Within ωB97M-V/SMD//B3LYP-D4, aqueous-phase Si–H scission by OH⁻ in the Si(SiH3)F2-H cluster model of Si (3 further explicit waters, etchant at 1 mol/L, associative path) (remark: this method missed its lab check) is found to have a Gibbs free energy of activation ΔG‡ at 25 °C for the greatest climb from the reactants or any previously reached minimum of 77.8 kJ/mol and a log10 of the per-bond transition state theory rate in s⁻¹ at 25 °C in 1 M etchant of -0.8.
A substitutional Ca impurity at the Si site (Ca(Si)) in 4H-silicon carbide (on the quasi-cubic site of Si, net spin 2 μB at charge 0 and 1 μB at charge -1) was studied in HISS (remark: the spin is unsure; this method missed its lab check), where its (0/-) acceptor level above the valence band equals 1.38 eV and its (0/-) acceptor level below the conduction band equals 2.30 eV.
Within r²SCAN + Landauer transport, the stack of bottom (110) BCC W, 2 monolayers of (0001) HCP Ti and top (110) BCC W (listed from the bottom up, matched at 15:14:15 surface cells, strained by up to 1.3%, close-packed rows parallel) (remark: this method missed its lab check on sharp joins of pure metals; an idealized interface; a layer is distorted or partly rebuilt) is found to have a resistance–area product (RA) of 2.19 fΩ m², an average reflection probability R of 63.9 % and a Landauer conductance divided by cross-sectional area of 0.2920 ×10¹⁵ S/m².
the perovskite phase of KNbO3 ((001) film at 0% biaxial strain, space group R3m) was studied in PBEsol (remark: not checked against measurements), where its softest optical mode frequency at Γ (20 atoms per cell, LO-TO splitting not included) equals 109 cm-1 and its max. optical phonon freq. at Γ (20-atom cell, no NAC) equals 888 cm-1.
Within r²SCAN + transition-state theory with a kT/h prefactor, a vacant O site near the interface of amorphous Al2O3 on bixbyite-phase In2O3(001) (2.4 Å into the bixbyite In2O3 from interface 1, total charge +1, reaction: H in the O vacancy → the vacancy + H on a nearby anion) (remark: one path at one site in one model; not checked against measurements) is found to have a log10 of the forward rate constant (s⁻¹) from the ZPE-corrected barrier at 125 °C of -7.8 and a log10 of the forward rate constant (s⁻¹) from the ZPE-corrected barrier at 400 °C of 0.9.
An O atom (bonded to 1 In, 1 Ga and 2 Zn; 3.70 Å from the defect) at an O vacancy (charge +2; the missing O was bonded to 1 In and 2 Zn; nearest metals Zn at 2.6 Å, Zn at 2.7 Å, In at 3.1 Å, Zn at 3.5 Å and Ga at 3.6 Å) in melt-quenched amorphous InGaZnO4 (quench rate 270 K/ps) was studied in r²SCAN (remark: not checked against measurements; a learned potential made the glass; includes a lasting rearrangement of the glass; without the cell's charged background, about 0.2 eV higher per unit of positive charge; with the core hole its sign may differ), where its O 1s binding energy shift without final-state effects, relative to the O average in the defect-free film equals 0.10 eV and its O 1s binding energy shift in the initial-state approximation, relative to the same atom without the defect equals 0.00 eV.
gaseous Ti(vinyl)Cl3 (name: trichloro(vinyl)titanium) was studied in binary-encounter-Bethe (BEB) theory on Hartree-Fock orbitals with an ωB97M-V threshold (remark: not checked against measurements; Hartree-Fock's electronic state may differ from DFT's), where its total EI cross section (12 eV) equals 0.188 Å², its total EI cross section (15 eV) equals 1.63 Å², its total EI cross section (20 eV) equals 5.59 Å², its total EI cross section (30 eV) equals 10.9 Å², its total EI cross section (50 eV) equals 15.4 Å² and its total EI cross section (70 eV) equals 16.3 Å².
atomic I adsorbed on Si-terminated CoSi2(111) precovered with 7.2 I per nm² (1.12 nm² cell) was studied in rev-vdW-DF2, where its net Bader charge of the adsorbate equals -0.28 e, its adsorption-induced work function change equals 0.17 eV and its ω_max of the adsorbate (harmonic) equals 119 cm-1.
A C atom (bonded to 3 H and C; 2.4 Å above the adsorbate-free surface's top heavy atom) of intact adsorbed Si(OEt)4 on Ru(0001) with a quarter monolayer of atomic oxygen adsorbed at hcp hollows in a (2×2) arrangement (coverage 0.99 per nm²) was studied in r²SCAN on r²SCAN+rVV10 geometries (remark: the hole is probably overscreened in this small cell), where its C Bader charge (core-hole state, incl. hole charge) equals -1.13 e and its change in adsorbate Bader electron population from the ground state to the core-hole state (overestimates electron transfer) equals 0.29.
the appearance of Cl⁺ from gaseous AlClI under electron impact (co-products: AlI + 2 e⁻) was studied in B2GP-PLYP-D3(BJ)//ωB97X-D3(BJ) (remark: not checked against measurements), where its reaction threshold energy from thermochemistry at 0 K equals 15.95 eV.
ferroelectric HfO2 (space group Pca2_1) with yttrium on 12.5% of the cation sites filling contiguous a-normal cation layers in succession and compensated by vacancies on 3.12% of the oxygen sites (stress-free, Hf28Y4O62 cell, uniform polarization reversal with oxygen crossing the cation planes, through Pbcm) was studied in r²SCAN+rVV10 (remark: not checked against measurements), where its activation barrier for ferroelectric switching equals 172.4 meV per formula unit, its energy difference between the reversed and initial states at fixed dopant positions equals 38.8 meV per formula unit and its ferroelectric polarization P_s along c, half of the total reversal 2P_s equals 68.1 μC cm⁻².
An O atom (neighbours Ga at 1.87 Å (which has 4 O), Zn at 1.96 Å (4 O), Zn at 1.99 Å (4 O), Zn at 2.12 Å (4 O); 3.94 Å from the defect) at an O vacancy (charge +2; the missing O was bonded to 2 In and 2 Zn; nearest metals In at 2.0 Å, Zn at 2.4 Å, In at 2.5 Å, Zn at 3.2 Å and Zn at 3.3 Å) in amorphous In-Ga-Zn-O (In:Ga:Zn = 1:1:2) was studied in r²SCAN (remark: such values missed their lab check; a learned potential made the glass; includes a lasting rearrangement of the glass), where its NQCC C_Q for ¹⁷O equals -2.83 MHz and its electric-field-gradient (EFG) asymmetry η equals 0.61.
Within r²SCAN+rVV10, one NH3 molecule in bond-switch-generated a-SiO2 of normal density (at one cell's bottleneck, in a ring of 9 Si and 9 O atoms, centred 2.46 Å from the nearest atom of the undisturbed glass, closest contact H to O 2.33 Å) (remark: not checked against measurements; the glass is a bond-switching model) is found to have a permeation activation energy E_P (maximum along the most favorable pathway through the glass, measured from the free gas) of 0.05 eV, a migration energy E_m (deepest site to the peak of the lowest-barrier path across the glass) of 0.70 eV and a zero-point energy correction to the permeation barrier of 0.09 eV.
Within HSE06, a substitutional O impurity at the N site complexed with O in an interstitial position (O(N)–O(i)) in beta-silicon nitride (in its lowest form at each charge) (remark: not checked against measurements) is found to have a lowest principal elastic dipole moment at charge -3 and E_F = E_v (positive sign: defect expands the lattice) of -1.1 eV, a second-largest principal value of the elastic dipole tensor P_ij at q = -3 with the Fermi level at the valence band edge (positive sign for expansion) of 5.0 eV and a P_1 in the -3 charge state for E_F = E_v (elastic dipole principal values ordered P_1 ≥ P_2 ≥ P_3, positive for dilatation of the crystal) of 21.0 eV.
interstitial H near the interface of SiO2 with the ±c faces of 4H-SiC (4.7 Å into the 4H-SiC from interface 2, the C face, (000-1), of 4H-SiC against SiO2, bonded to 1 C + 1 Si at charge +1, bonded to 3 Si at charge -1) was studied in HSE06 (remark: one site in one model; a metastable level; this method missed its lab check), where its vertical transition level for charge 0 to -1 above the VBM of 4H-SiC equals 1.98 eV, its reorganisation energy released in charge state -1 after vertical charge transition from 0 equals 0.75 eV, its vertical transition level for charge -1 to 0 above the VBM of 4H-SiC equals 0.60 eV, its reorganisation energy released in charge state 0 after vertical charge transition from -1 equals 0.63 eV and its configuration-coordinate difference ΔQ between the 0 and -1 charge states equals 1.1 amu^½ Å.
the aqueous oxidation of the Si-H bond of Si(OSiH3)2(SiH3)-H (a cluster model of silicon's native oxide) by peracetic acid (3 further explicit waters, etchant at 1 mol/L, multistep oxidation) was studied in LC-ωPBE-D3(BJ)/SMD//B3LYP-D4 (remark: this method missed its lab check), where its Gibbs free energy of activation ΔG‡ at 25 °C for the greatest climb from the reactants or any previously reached minimum equals 114.5 kJ/mol and its log10 of the per-bond transition state theory rate in s⁻¹ at 25 °C in 1 M etchant equals -7.3.